{"compound": "monoclinic HfO₂", "system": "substitutional lanthanum on the hafnium site complexed with substitutional tungsten on the hafnium site, charge -1, spin 1, about C1 symmetry, nucleus: W with 7 O at 1.97 to 2.21 Å, part of the defect and with the most spin", "method": "PBEsol on HSE06 geometries", "remark": "transition-metal guests' couplings missed their lab check; much of the isotropic part may be the PAW potential's error; the PAW potential made test molecules' isotropic parts too large; the orbital term is left out, and may be large; the isotropic part lacks core polarization", "isotropic ¹⁸³W hyperfine coupling a [MHz]": -109}
{"compound": "InGaZnO4", "space_group": "P2/m", "system": "Li on Zn's site next to W on In's site, Ga and Zn ordered in rows, charge +1, spin 1/2, on the In site with 6 O at a mean 2.19 Å, about C1 symmetry, nucleus: W with 6 O at 1.85 to 2.08 Å, part of the defect and with the most spin", "method": "PBEsol on HSE06 geometries", "remark": "transition-metal guests' couplings missed their lab check; sensitive to the k-mesh; much of the isotropic part may be the PAW potential's error; the PAW potential made test molecules' isotropic parts too large; the orbital term is left out, and may be large; the isotropic part lacks core polarization", "isotropic ¹⁸³W hyperfine coupling a [MHz]": 3.92}
{"compound": "HfZrO4", "space_group": "Pc", "system": "Al on Zr's site next to W on Hf's site, polar orthorhombic phase, Hf and Zr in alternate (001) planes, charge -1, spin 1, about C1 symmetry, nucleus: W with 7 O at 2.02 to 2.27 Å, part of the defect and with the most spin", "method": "DFT-HSE06", "remark": "transition-metal guests' couplings missed their lab check; much of the isotropic part may be the PAW potential's error; the PAW potential made test molecules' isotropic parts too large; the orbital term is left out, and may be large; the isotropic part lacks core polarization; in a test radical the isotropic part was over 25% off the all-electron value", "isotropic ¹⁸³W hyperfine coupling a [MHz]": -183}